Simulation summary

DFT (PBEsol) predicts that KMg4Sb3 (R-3m, No. 166) has a frequency of the lowest Γ-point optical mode (negative values denote imaginary frequencies) of 48.88 cm^-1.
mBEEF predicts that BaAuO2 (C2/m, No. 12) has an average volume per atom of 23.7 Å³/atom.
N12 predicts that Eu2FeH6 (Fm-3m, No. 225) (-0.5% biaxial strain parallel to (001)) has a total magnetic moment per atom of 1.56 Bohr magnetons per atom.
vdW-DF-C09 gives ZrTi2Ag (P4/mmm, No. 123) an average volume per atom of 18.0 Å³/atom.
MACE-MPA-0 (machine-learned potential) predicts that Nb4Co4Ga2BiSb (I-4, No. 82) has an average volume per atom of 17.0 Å³/atom.
hybrid DFT (HSE06) predicts that PdPt2Sb2 (R-3m, No. 166) (uniaxially strained by +1% along [1-100]) has an average volume per atom of 19.8 Å³/atom.
DFT (PBEsol) gives ZnSnF6 (R-3, No. 148) (-3% biaxial strain parallel to (0001)) a frequency of the lowest Γ-point optical mode (negative values denote imaginary frequencies) of 120.2 cm^-1, an orientationally averaged electronic relative permittivity εr,∞ of 2.450, a zero-frequency electronic refractive index (directional average) of 1.565 and a birefringence n∥ − n⊥ relative to the optic axis of 0.022.
PET-OMAD-S (machine-learned potential) gives Cd2GeSiAs4 (I-4, No. 82) (remark: without LO-TO splitting) a highest optical phonon frequency at Γ of 369 cm^-1.
HSE12s predicts that ZrIr2Zn (P4/mmm) (+1.5% biaxial strain in the (110) plane) (remark: without LO-TO splitting) has a highest optical phonon frequency at Γ of 221 cm^-1.
hybrid DFT (HSE06) gives SrLaCuGa (F-43m) a second-order elastic constant C44 of 27.47 GPa, a polycrystalline Poisson's ratio ν (Hill average) of 0.267, an isotropic aggregate VP of 3.642 km/s, an isotropic aggregate VS of 2.054 km/s and an elastic Debye temperature θD of 226.3 K.
DFT (PBEsol) predicts that TiNi (Pnma) (on the lattice of TiIr) (remark: doubtful: the average over energy may be far from the value at the Fermi level itself, and can even change the other way) has an electronic DOS in a window of about ±0.2 eV centered on the Fermi energy of 1.008 states/eV per atom.
DFT (LDA) gives VSe2 (R3m, No. 160) (P = 4 GPa) an electronic DOS in a window of about ±0.2 eV centered on the Fermi energy of 0.996 states/eV per atom, an average Fermi velocity of 2.093 10⁵ m/s, a spin polarization near the Fermi level of -6.20 % and a largest single-site spin moment (m_max) of 0.178 Bohr magnetons.
DFT (LDA) gives MgGa3O (Pm-3m, No. 221) an electronic DOS in a window of about ±0.2 eV centered on the Fermi energy of 0.439 states/eV per atom.
DD-r²SCANH predicts that Ba2SrWO6 (Fm-3m, No. 225) has a computed bandgap of 5.21 eV.
DFT (r2SCAN) gives CsKNa2Te2 (P4mm) a conduction-band effective mass of 0.26 m_e.
vdW-DF3-opt2 predicts that Sc2Ru4BCSi2 (Amm2, No. 38) has an electronic DOS in a window of about ±0.2 eV centered on the Fermi energy of 0.344 states/eV per atom.